DFT results

WCl5(g) + 5 SiH(CH3)3(g) → W(s) + 5 SiCl(CH3)3(g) + (5/2) H2(g) by ωB97M-V with measured sublimation enthalpies (remark: this method missed its lab check) → reaction enthalpy at 298 K -5.57 eV